DFT results

* (011)-oriented Ca4SiS2 surface [Cmcm]: r2SCAN surface formation energy 0.56 J/m²
* (100)-oriented Al2SiO2N2 surface [P4122]: r2SCAN surface formation energy 1.73 J/m²
* half-Heusler HfIrAs [F-43m], (111) surface: r2SCAN surface formation energy 1.81 J/m²
* (111)-oriented CuHgZnBeAlTe5 surface [C2]: r2SCAN+rVV10 surface formation energy 0.51 J/m²
* (20-1)-oriented Ru2Ir2Si3P surface [P21/c]: r2SCAN surface formation energy 1.85 J/m²
* (110)-oriented Rb3ScAs2 surface [Ibam]: r2SCAN surface formation energy 0.29 J/m²
* (111)-oriented ScNi3 surface [Pmc21]: r2SCAN surface formation energy 2.13 J/m²
* (01-12)-oriented BiZnO3 surface [R3]: r2SCAN surface formation energy 0.52 J/m²
* (100)-oriented BeB10C4 surface [C2]: r2SCAN surface formation energy 2.38 J/m²
* (0001)-oriented Ta(SeO3)F3 surface [R-3]: r2SCAN+rVV10 surface formation energy 0.12 J/m²
* (10-1)-oriented Li2TbYTe4 surface [P2/m]: r2SCAN+rVV10 surface formation energy 0.58 J/m²
* (100)-oriented monoclinic scandium oxyfluoride surface [P21/c]: r2SCAN surface formation energy 0.86 J/m²
* (110)-oriented Hf2IrN2 surface [I4/mmm]: r2SCAN surface formation energy 1.68 J/m²
* (20-21)-oriented Li13Zn11N12 surface [P3m1]: r2SCAN surface formation energy 0.92 J/m²
* (111)-oriented Rb2BaSiO4 surface [C2/m]: LDA surface formation energy 0.56 J/m²
* Hf2VSi2 [P4/mbm], (001) surface: r2SCAN surface formation energy 2.50 J/m²
* lautite (CuAsS) [Pnma], (011) surface: r2SCAN surface formation energy 0.45 J/m²
* (11-1)-oriented Fe12CN2 surface [C2/c]: r2SCAN surface formation energy 2.15 J/m²
* Be3Se2S [Cmc21], (010) surface: r2SCAN+rVV10 surface formation energy 0.69 J/m²
* ziesite (copper(II) pyrovanadate), (011) surface: r2SCAN+U+rVV10 surface formation energy 0.68 J/m²
* (100)-oriented Y4GaThS4 surface [I4/m]: PBEsol surface formation energy 1.01 J/m²
* Ir2Sb3As3 [R-3], (10-11) surface: r2SCAN+rVV10 surface formation energy 1.31 J/m²
* Mn4GeP [Pnma], (110) surface: r2SCAN surface formation energy 1.45 J/m²
* (20-25)-oriented BaIn3Ta4O12 surface [R-3m]: r2SCAN (remark: perhaps lowered by a distortion) surface formation energy 0.92 J/m²
* (111)-oriented TaNbB2 surface [Amm2]: r2SCAN surface formation energy 3.24 J/m²
* (100)-oriented Sc5HfN4 surface [C2/m]: r2SCAN surface formation energy 1.21 J/m²
* (31-1)-oriented Cd2Sn2SbAs3 surface [C2]: r2SCAN+rVV10 surface formation energy 0.64 J/m²
* (21-1)-oriented CdZn3Ga4Sb4Te4 surface [Cm]: r2SCAN+rVV10 surface formation energy 0.55 J/m²
* (001)-oriented Ti2Au surface [I4/mmm]: r2SCAN surface formation energy 1.67 J/m²
* (100)-oriented Ba4Cd4Ge19 surface [I-43m]: r2SCAN surface formation energy 0.65 J/m²
* (011)-oriented Y2NiRhSi2 surface [Pmc21], no spin: r2SCAN surface formation energy 1.16 J/m²
* (110)-oriented Ni4Zn2AlGe surface [I4/mmm], no spin: r2SCAN surface formation energy 1.42 J/m²